Simulation summary

GGA-PBEsol gives VMnInF₆(112̄0) (P312, no. 149) (8.2 Å slab) a γ_surf of 0.40 J m⁻².
rev-vdW-DF2 predicts that PdPtMg₃(001) (Cmcm, no. 63) (9.1 Å slab) (remark: doubtful: it includes the strain energy of another functional's geometry) has a γ_surf of 1.16 J m⁻².
r²SCAN predicts that SnZn₂Mg₃(110) (P4/mmm, no. 123) (7.0 Å slab) has a γ_surf of 0.66 J m⁻².
EAM (force field) gives NiPtFe₂(101̄0) (R3̄m, no. 166) (5.3 Å slab) a γ_surf of 2.30 J m⁻².
r2SCAN+SOC predicts that AlZr₄(110) (I4/m, no. 87) (19.8 Å slab) (remark: doubtful: it includes the strain energy of another functional's geometry) has a γ_surf of 2.07 J m⁻².
HISS predicts that NiPd₂(001) (Immm, no. 71) (12.2 Å slab) (remark: doubtful: it includes the strain energy of another functional's geometry) has a γ_surf of 0.99 J m⁻².
GGA-PBEsol predicts that Nb₂C(010) (Pnma, no. 62) (7.7 Å slab) has a γ_surf of 3.35 J m⁻².
GGA-PBEsol predicts that PdSe₂(001) (Pa3̄, no. 205) (9.3 Å slab) has a γ_surf of 0.35 J m⁻².